compound; space group; case; functional; remark; result
amorphous In-Ga-Zn-O (In:Ga:Zn = 2:1:2); -; In atom (bonded to 5 O at 2.04 to 2.36 Å), defect-free, melt-quenched sample 3; HSE06 on r2SCAN geometries; "such values missed their lab check, which had only other elements; a learned potential made the glass"; quadrupole coupling C_Q of ¹¹⁵In -206 MHz
β-Ga2O3; C2/m, #12; point defect C_{i}, μ_tot(q = +2) = 0 μB, μ_tot(q = +1) = 1 μB; DD-r2SCAN; one charge is never the lowest (negative U); "mass-weighted displacement ΔQ between the charge states (+2/+1) 2.37 amu^½ Å; largest displacement of an atom between the charge states (+2/+1) 0.15 Å"
C substituting for Si at the coincidence interface of Si-terminated NiSi2(111) with Ti-terminated TiN(111); -; one solute atom per 0.88 nm², matched at 7:12 surface cells, rotated by 10.9°, TiN strained by -2.8% and -2.8%; r2SCAN; "this method missed its lab check; an idealized interface, with no sites tried inside the TiN; the conductor would break within itself first"; "Rice-Wang change in the work of separation per solute atom (negative if embrittling) (solute on the NiSi2 fracture surface) 1.92 eV; change in the work of separation per area (solute on the NiSi2 fracture surface) 0.35 J/m²"
InP; -; point defect Pd_{i}; r2SCAN+rVV10 with HSE06 band edges; a lower state may be missing; "zero phonon line (electron capture at charge +1) 1.16 eV; relaxation energy (electron capture at charge +1) 0.14 eV; mean phonon energy (electron capture at charge +1) 27 meV; lower bound on the Huang Rhys factor (electron capture at charge +1) 5.2; classical barrier to nonradiative capture (electron capture at charge +1) 1.87 eV; emission width at 300 K (electron capture at charge +1) 0.21 eV"
gaseous MoFCl3; -; name: trichlorofluoromolybdenum; ωB97X-D3(BJ); -; "Mo-F distance 1.833 Å; Mo-Cl distance (center to ligand) 2.228 Å; Cl-Mo-Cl angle 106 degrees; Cl-Mo-F angle 113 degrees"
Zr2Cd; I4/mmm, #139; -; r2SCAN; -; "lattice constant a 3.095 Å; lattice constant c 13.945 Å"
ScAg4; I4/m, #87; structure optimized with r2SCAN; r2SCAN + SOC; -; mean Fermi velocity 6.42 ×10⁵ m/s
methylated amorphous SiO2 (a model of SiOCH), with 2.8 Si-CH3 and 1.4 OH per nm²; -; "reaction C5H9O2* + H* → tBuCOOH at a full inhibitor layer of pivalic acid (bound by tBuCOOH + OH* → C5H9O2* + H2O; 0.7 per nm²), 1.45 nm² cell"; ωB97M-V//r2SCAN+rVV10; "r2SCAN+rVV10 missed its lab check on layers' densities and losses; a lower path may exist; one patch of a glass that a learned potential made; the products lie above the transition state; the saddle may be that of another motion; the slab may have a lower form"; activation barrier 0.91 eV
the gas-phase reaction BiF3 → BiF2 + F; -; -; CCSD(T)//PBE0-D3(BJ); not checked against measurements; bond dissociation enthalpy at 298 K 426.8 kJ/mol
HI adsorbed on N-terminated ε-TaN(10-11); -; -; RPBE//rev-vdW-DF2; "the same calculation in rev-vdW-DF2 missed its lab check; some starts fell apart, so it may be short-lived"; adsorption energy (negative if bound) -0.52 eV
the reaction SiF3N(CH3)2* → N(CH3)2* + SiF3* on Co/Si-terminated CoSi(100); -; -; harmonic transition-state theory on optB88-vdW//rev-vdW-DF2; "the same calculation in rev-vdW-DF2 missed its lab check on barriers; the saddle is mainly another motion than the bond's breaking"; "log10 of the forward rate constant in s⁻¹ (200 °C) 6.3; log10 of the forward rate constant in s⁻¹ (300 °C) 7.4; log10 of the forward rate constant in s⁻¹ (400 °C) 8.1; log10 of the reaction probability per collision from the gas (300 °C) -2.8"
bare rutile TiO2(110); -; ordered monolayer of the thiol C18H38S (R-SH → RS* + H*, R = octadecyl, H* on a surface anion); r2SCAN+rVV10 on rev-vdW-DF2 geometries; "not checked against measurements; sensitive to the slab's thickness; a small difference, which magnifies errors; at one density or more, protons moved, so the layer isn't quite the equation's product"; reaction energy per added molecule (on going from 2.61 to 3.49 per nm², negative if favourable) -2.5 eV